Computed values

When V_O–V_O in rhombohedral lanthanum aluminate (space group R3̄c) (charge +2, atom: Al with 5 O at 1.80 to 1.87 Å, 2.0 Å from the defect) is calculated with r²SCAN ΔSCF (remark: such values missed their lab check, which had only other elements), the Al 2p core-level binding energy shift from the defect-free crystal is 0.07 eV, the initial-state Al 2p binding-energy shift with respect to the pristine crystal is 0.30 eV and the final-state relaxation contribution to the Al 2p BE shift from the perfect-lattice value is -0.23 eV. When Al on C's site in 4H-SiC (space group P63mc) (on the quasi-cubic site of C, net spin 1 μB at charge +2 and 2 μB at charge +1, in a metastable form at charge +1) is calculated with r²SCAN (remark: the same atoms are lower as another defect; a lower electronic state was found; the spin is unsure; the carrier changes its orbital on the way; from an extrapolated curve; such barriers missed their lab check, and real ones can be far lower), the Eb,p (classical, CC diagram, q = +1 before capture) is 0.00 eV. When Ba_Hf–C_O in baddeleyite-type hafnium oxide (charge +1, spin 1/2, on the O site with 3 Hf at a mean 2.08 Å, about C1 symmetry, nucleus: Hf with 6 O at 2.07 to 2.22 Å and 1 C at 2.37 Å, 2.37 Å from the atom with the most spin) is calculated with PBEsol on HSE06 geometries (remark: this charge is never the stable one; the isotropic part lacks core polarization), the Hf-177 isotropic HFCC is -13.0 MHz and the ¹⁷⁷Hf anisotropic hyperfine parameter b (A∥ = a + 2b) is 1.85 MHz. When a cluster of 3 Co atoms on the bare IrO₂(110) surface (energetically best arrangement flat on the substrate) is calculated with r²SCAN+rVV10 (remark: may include a change of the surface itself; the thin slab distorts), the shortest Co-Co distance in the cluster is 2.43 angstrom, the shortest adsorbate–O(surface) distance is 1.87 angstrom, the total Bader charge of the cluster is 1.83 e, the total Hirshfeld spin moment of the cluster is 7.0 μ_B and the E_adh (vs. isolated cluster at its as-adsorbed geometry, positive if bound) is 9.00 eV. When a lead adatom on rhodium (111) is calculated with r²SCAN+rVV10 (remark: this method missed its lab check on metal adatoms; the slab's magnetism may be an artefact), the adatom adsorption energy E_ads (gas-phase atom as zero, negative if bound) is -4.533 eV. When a freestanding (110) thin film (t = 1.27 nm) of zirconium trialuminide (space group I4/mmm) (D0₂₃ structure, 9 atomic layers, Al-terminated on both faces, 300 K, current along [11̄1̄]) is calculated with PBEsol on rescaled r²SCAN geometries (remark: not checked against measurements), the conductance per unit width in the ballistic limit is 4.91 G₀/nm, the ballistic electrical conductance divided by cross-section area is 0.300 ×10¹⁵ S/m², the (G_bal/A)/(G_bal/A)_bulk is 0.951 and the conductivity relative to bulk at the same constant relaxation time is 0.838. When the Si–N bond-breaking reaction of SiH(OH)₂-NHSiH₃ (a cluster representing silicon nitride) with HF and HCl in water (1 M pre-complexed etchant, +3 explicit H2O, associative route) is calculated with ωB97M-V/SMD//B3LYP-D4 (remark: this method missed its lab check), the Gibbs free energy of the reactant complex relative to the separated reactants at 25 °C is 5.2 kJ/mol, the G(TS1) − G(separated reactants) for Si–F bond formation with H transfer at 25 °C is 22.2 kJ/mol, the relative Gibbs energy of the intermediate adduct (25 °C, separated reactants taken as zero) is -29.2 kJ/mol, the ΔG‡(TS2) with respect to the separated reactants for Si–N bond scission at 25 °C is -23.3 kJ/mol and the free energy of the product complex with respect to the isolated reactants at 25 °C is -77.4 kJ/mol. When Tc replacing Ga in wurtzite gallium mononitride (space group P6_3mc) (charge +1, spin 1/2, about Cs symmetry, nucleus: Ga with 4 N at 1.93 to 1.99 Å, 3.21 Å from the atom with the most spin, mean of 2 alike) is calculated with HSE06 (remark: the isotropic part lacks core polarization), the isotropic hyperfine parameter a(⁶⁹Ga) is 70.7 MHz and the ⁶⁹Ga anisotropic hyperfine parameter b (A∥ = a + 2b) is 5.34 MHz. When an O atom (neighbours Zn at 2.05 Å (which has 4 O), In at 2.15 Å (5 O), In at 2.16 Å (6 O), In at 2.41 Å (6 O); 2.56 Å from the defect) at an O vacancy (charge +2; the missing O was bonded to 3 In and 2 Zn; nearest metals In at 2.3 Å, Zn at 2.5 Å, In at 2.5 Å, Zn at 2.5 Å and In at 2.6 Å) in amorphous In-Ga-Zn oxide (In:Ga:Zn = 4:1:1) is calculated with r²SCAN (remark: such values missed their lab check; a learned potential made the glass; includes a lasting rearrangement of the glass; the sign means little, as η is near 1), the NQCC C_Q for ¹⁷O is 2.25 MHz and the EFG tensor asymmetry is 0.93. When the reaction of GaFI₂ with HI to form GaI₃ and HF in the gas phase is calculated with transition-state theory with Eckart tunneling on ωB97M-V//ωB97X-D3(BJ) (remark: this method missed its lab check on rates; overstated, as the saddle lies below the reactants), the log10 of the fraction of collisions leading to reaction at 100 °C (high-pressure limit) is -3.3, the log10 of the fraction of collisions leading to reaction at 200 °C (high-pressure limit) is -3.5, the log10 of the fraction of collisions leading to reaction at 300 °C (high-pressure limit) is -3.6 and the log10 of the fraction of collisions leading to reaction at 400 °C (high-pressure limit) is -3.7. When the O atom (of those within 4 Å) whose 1s level changes most at an O vacancy (charge 0) in underdense amorphous InGaZnO₄ of density 4.75 g/cm³ is calculated with r²SCAN with a full core hole (remark: such values missed their lab check; a learned potential made the glass; some sites aren't minima in HSE06; some sites include a lasting rearrangement of the glass), the SD (1σ) of the shift in O K-edge XANES centroid energy over 32 sites is 0.19 eV, the 5-site average of the K-edge NEXAFS centroid shift for O bonded to 2 In and 1 Ga, with respect to the same atom in the defect-free cell is 0.11 eV, the 5-site average of the K-edge NEXAFS centroid shift for O bonded to 2 In and 1 Zn, with respect to the same atom in the defect-free cell is 0.08 eV and the ΔE_centroid(O K-edge), defect minus pristine at the same atom, mean of 6 sites bonded to 1 In, 1 Ga and 1 Zn is -0.04 eV. We ran HSE06 on r²SCAN+rVV10 geometries on ZrO₂ (polar orthorhombic, No. 29) doped with Y and V on 3.12% and 3.12% of the cation sites respectively (cell relaxed to zero stress, single Zr₃₀YVO₆₄ SQS, all units switched together via the tetragonal structure) and found that its computed band gap Eg (at the transition state) is 3.6 eV. When Ti migration by the vacancy mechanism in Ni3Si (space group Pm-3m) (on Ni's site, paired with a vacancy of Ni) is calculated with r²SCAN, the QB(Ti, TS) from Bader charge analysis is 1.42 e, the local magnetic moment on Ti in the transition state is 0 μ_B, the transition-state relaxation volume is 5.3 Å3, the minimum Ti-Ni distance at the transition state is 2.41 angstrom and the minimum Ti-Si distance at the transition state is 2.57 angstrom. When the surface reaction CHCHC(CC)CC_ads → CCHC(CC)CC_ads + H_ads on RuAl(110), Al/Ru termination is calculated with rev-vdW-DF2 (remark: this method missed its lab check), the activation energy from the adsorbed reactant is 0.32 eV. We ran r²SCAN on HSE06 geometries on Hf on In's site next to Zn on In's site in bixbyite In2O3 (space group Ia-3) (charge +1, spin 1/2, on the In site with 6 O at a mean 2.19 Å and the In site with 6 O at a mean 2.19 Å, about C1 symmetry) (remark: a lower, rearranged state exists) and found that its total spin-up minus spin-down population of the Hf atoms is 0.00 electrons, its total spin-up minus spin-down population of the In atoms is -0.02 electrons, its total spin-up minus spin-down population of the O atoms is 0.98 electrons and its total spin-up minus spin-down population of the Zn atoms is 0.04 electrons. When the reaction Al-O + HCl → Al-Cl + H-O of one molecule with one Al-O bond in non-crystalline Zr₂Al₂O₇ (3 typical bonds, averaged) is calculated with r²SCAN+rVV10 (remark: this method missed its lab check on reaction energies; a learned potential made the glass; the search is unsure in glasses with a metal; many such bonds gave no path; at some sites the attacked bond doesn't fully break; at some sites it includes a lasting rearrangement of the glass), the energy of the product minus that of the free molecule plus the empty glass is 1.76 eV. When CH2CHCH adsorbed on Al-terminated Ni2Al3(10-11) is calculated with rev-vdW-DF2, the shortest adsorbate-to-substrate C–Al bond distance is 2.05 angstrom, the C-H bond length of the adsorbed species is 1.10 angstrom and the longest carbon-carbon bond length in the adsorbate is 1.47 angstrom. When an added helium atom in amorphous TaN (in one cell, at the most stable site, with nearby atoms N 2.38, N 2.52, N 2.53, N 2.58, Ta 2.64, N 2.67, N 2.70, Ta 2.77, Ta 2.87, Ta 3.02, Ta 3.12, Ta 3.12, Ta 3.18, Ta 3.35, Ta 3.36 Å away, without zero-point energy) is calculated with r²SCAN (remark: not checked against measurements; a learned potential made the glass), the solution energy of helium at the most stable site per atom, w.r.t. He gas is 0.67 eV. We ran r²SCAN+rVV10 on r²SCAN geometries on the recoil ejection of Ti from the surface of TiN(100) with each replaced N exchanged for 2 O, 5.6 per nm², starting from the bare surface (kick along the outward normal to the Ti atom, which has 1 Ti-N and 4 Ti-O bonds to the surface and is outermost, 0.71 nm² cell at 0 K) (remark: not checked against measurements; the free atom's calculated spin isn't the real one's) and found that its unrelaxed removal energy of neutral Ti (all atoms fixed) is 15.57 eV. We ran RPBE at r²SCAN's lattice on N_O–N_O in tetragonal rutile tin dioxide (charge -1, Cs but nearly C2h symmetry, local vibrational mode: the 2nd highest of 2, mainly a stretch of Sn-N) (remark: its lab check passed, but had no case like this; may lie within the host's longitudinal optical band) and found that its harmonic wavenumber is 791 cm-1. We ran GGA-PBEsol on Bi-substituted rutile TiO₂ with interstitial hydrogen (16-f.u. supercell, 1 Bi_Ti, 1 H_i) (lowest-energy arrangement identified, unstressed, P1, a ≤ b in the ideal rutile setting, single-domain constant-strain response at 0 K) (remark: the same calculation in r2SCAN+rVV10 missed its lab check; the rutile cell can't hold a distortion that may lower it; a very soft mode makes the permittivity uncertain along one axis; functionals disagree on how polar it is; the cell is polar, so this may be a frozen ferroelectric's response; undoped rutile TiO2 comes out much too soft) and found that its lowest eigenvalue of ε(0) is 152, its principal static dielectric constant ε2 (ε1 ≤ ε2 ≤ ε3) is 204 and its ε_static (largest eigenvalue) is 650. We ran LAK on r²SCAN geometries on SiGe (F-43m) with Mn on 1.56% of the Si sites (3.7×10²⁰ cm⁻³) (ordered alloy, periodic array of neutral dopants, at the undoped r2SCAN lattice, no spin-orbit coupling) (remark: not checked against measurements; the valence band edge is ill-defined) and found that its computed mean position of the lowest impurity band in the majority spin channel within the gap above E_VBM is 0.08 eV, its computed lower edge of the lowest majority-spin in-gap impurity band relative to the VBM is -0.10 eV, its computed lowest spin-majority gap impurity band, upper edge above the VBM is 0.61 eV, its electron filling of the lowest-lying majority-spin impurity band within the bandgap is 95 %, its Mn weight of the lowest majority-spin impurity band in the band gap is 26 % and its share on Mn's neighbours of the lowest majority-spin impurity band in the gap is 33 %. We ran HSE06 on the Mn_Ge defect in diamond-cubic germanium (space group Fd3̄m) (at the measured lattice, charge -1, spin 2, about Cs symmetry, nucleus: Ge with 3 Ge at 2.43 to 2.45 Å and 1 Mn at 2.50 Å, 2.5 Å from the atom with the most spin) (remark: the isotropic part lacks core polarization) and found that its ⁷³Ge Fermi contact hyperfine interaction is 13.0 MHz and its uniaxial part (A∥ − A_iso)/2 of the Ge-73 hyperfine tensor is 2.99 MHz. We ran LAK on r²SCAN geometries on a Ga atom (bonded to 4 O; 3.53 Å from the defect) at interstitial H (charge +1; as a hydroxyl; nearest metals Zn at 2.6 Å, In at 2.6 Å, In at 2.7 Å, In at 2.7 Å and In at 2.8 Å) in amorphous indium gallium zinc oxide with an atomic ratio of In:Ga:Zn = 5:1:3 (remark: such values missed their lab check; a learned potential made the glass) and found that its ⁷¹Ga QCC (C_Q) is 7.3 MHz.